Simulation summary

Calculations on C2Cl16Si6 (space group P-1) (at 3 GPa) with r2SCAN+D3(BJ)-ATM (remark: doubtful) yield a directional harmonic mean hole mass ⟨1/m_h*⟩⁻¹ of 2.637 mₑ.

Calculations on InAlMgSiO6 (space group R3) with mBJ (remark: doubtful) yield a directional harmonic mean hole mass ⟨1/m_h*⟩⁻¹ of 2.721 mₑ.

Calculations on C17H22B10 (space group P-1) (at 1.5 GPa) with r2SCAN+D3(BJ) yield a directional harmonic mean hole mass ⟨1/m_h*⟩⁻¹ of 3.278 mₑ.

With PBEsol, we obtain for ordered ScTa0.5Nb0.5O4 (space group P2) (remark: doubtful) a directional harmonic mean hole mass ⟨1/m_h*⟩⁻¹ of 2.521 mₑ.

With HLE17, we obtain for BaS (space group Pm-3m) a directional harmonic mean hole mass ⟨1/m_h*⟩⁻¹ of 0.593 mₑ.

With r2SCAN, we obtain for LiF2H (space group R-3m) a directional harmonic mean hole mass ⟨1/m_h*⟩⁻¹ of 3.762 mₑ.

With PBEsol, we obtain for GaCdZnLiSe4 (space group I-4) (+2.25% (110) biaxial strain, out-of-plane dimension fixed) a directional harmonic mean hole mass ⟨1/m_h*⟩⁻¹ of 0.343 mₑ, a ΔE vs. the undeformed cell of 7.782 meV per atom and a mean biaxial stress (tension positive) of 2.235 GPa.

With r2SCAN, we obtain for BeMgSi2P4 (space group I-4) a directional harmonic mean hole mass ⟨1/m_h*⟩⁻¹ of 0.405 mₑ, a Hill shear modulus of 52.13 GPa, a Hill-averaged Young's modulus of 130.8 GPa, a C11 of 138.2 GPa and a C12 of 59.95 GPa.

Calculations on ZnBa2O3 (space group Immm) (+2% strain applied along the [100] axis) with PBEsol+D3(BJ) yield a directional harmonic mean hole mass ⟨1/m_h*⟩⁻¹ of 1.405 mₑ, a ΔE vs. the undeformed cell of 2.132 meV per atom and a uniaxial tensile stress (negative in compression) of 2.006 GPa.

With SG4, we obtain for Al7N2P5 (space group I-4m2) (on the lattice of Ga7N2P5) a directional harmonic mean hole mass ⟨1/m_h*⟩⁻¹ of 0.357 mₑ.

Calculations on NaAu3TiTe4 (space group P-43m) with PBEsol yield a directional harmonic mean hole mass ⟨1/m_h*⟩⁻¹ of 0.280 mₑ.

Calculations on HgPb3Te4 (space group P1) (ordered, space group P1, 46% unlike pairs) with r2SCAN (remark: doubtful) yield a directional harmonic mean hole mass ⟨1/m_h*⟩⁻¹ of 0.190 mₑ.